Calculated properties

[PBEsol] Cs2LiSb (space group Cmcm), (010)-oriented surface, film thickness 8.7 Å: conduction band minimum below the vacuum level = 1.2 eV
[r²SCAN] SrMoO4 (space group Cmcm), (100)-oriented surface, film thickness 3.8 Å: conduction band minimum below the vacuum level = 2.8 eV
[PBEsol] Pb5Se2Te3 (space group I4/mmm), (100)-oriented surface, film thickness 8.9 Å: conduction band minimum below the vacuum level = 4.0 eV
[PBEsol] In2AlAs3 (space group C2221), (110)-oriented surface, film thickness 11.3 Å: conduction band minimum below the vacuum level = 3.8 eV
[HISS] FeWO4Cl (space group P4/nmm), sheet, 1 layer (remark: not the ground state): conduction band minimum below the vacuum level = 5.6 eV
[r²SCAN] BaAgInP2 (space group C2/m), (001) surface, 9.1 Å film: conduction band minimum below the vacuum level = 2.3 eV
[HSE06] trigonal Li2ZrF6, (11-20)-oriented surface, film thickness 10.0 Å: conduction band minimum below the vacuum level = 1.7 eV
[r²SCAN] SiGe2N4 (space group P21/m), (010)-oriented surface, film thickness 4.5 Å: conduction band minimum below the vacuum level = 5.4 eV
[HSE06] SrSeO3 (space group P21/m), (100)-oriented surface, film thickness 16.9 Å: conduction band minimum below the vacuum level = 0.7 eV
[HISS] CsGaBiH (space group P3m1), (11-20)-oriented surface, film thickness 11.3 Å: conduction band minimum below the vacuum level = 2.3 eV
[HSE03] orthorhombic CdSnO3, (001)-oriented surface, film thickness 11.0 Å: conduction band minimum below the vacuum level = 5.4 eV
[TASK] AgZnAsO4 (space group I-4), (100) surface, 12.4 Å film: conduction band minimum below the vacuum level = 4.2 eV
[r²SCAN] Pb2RuBiO6 (space group P21/c), (001)-oriented surface, film thickness 16.6 Å (remark: not the ground state): conduction band minimum below the vacuum level = 4.2 eV
[LDA] KNa2P (space group Pmmn), (100)-oriented surface, film thickness 19.6 Å: conduction band minimum below the vacuum level = 3.3 eV
[PBEsol] Mg2CdZnSe4 (space group Cm), (010)-oriented surface, film thickness 8.3 Å: conduction band minimum below the vacuum level = 3.9 eV
[r²SCAN] SrCaCu2As2 (space group P-3m1), (11-20)-oriented surface, film thickness 4.2 Å: conduction band minimum below the vacuum level = 2.7 eV
[PBEsol] BiGaSe3 (space group P21/m), (010) surface, 7.8 Å film (remark: doubtful: the cells may differ in a second way, such as a distortion that only some of them made, so their differences needn't come from the stated change): conduction band minimum below the vacuum level = 4.0 eV
[PBEsol] In2Ga3As3Sb2 (space group Imm2), (100)-oriented surface, film thickness 6.3 Å: conduction band minimum below the vacuum level = 4.6 eV
[PBEsol] BaPdO3 (space group P63mc), (10-10) surface, 9.8 Å film: conduction band minimum below the vacuum level = 2.4 eV
[PBEsol] GaSF, 2D form (remark: doubtful): conduction band minimum below the vacuum level = 3.6 eV
[r2SCAN+D3(BJ)] Pd3V2S8 (space group P-3m1), 2D form, 1L: conduction band minimum below the vacuum level = 5.2 eV
[PBEsol] In2Si2P3Br3, 2D form (remark: doubtful): conduction band minimum below the vacuum level = 4.2 eV
[HSE06] K2AgCoH6 (space group P-3m1), (11-20)-oriented surface, film thickness 8.4 Å: conduction band minimum below the vacuum level = 1.9 eV
[HSE06] SnCl2 (space group C2/m), 2D form, 2-layer: conduction band minimum below the vacuum level = 3.5 eV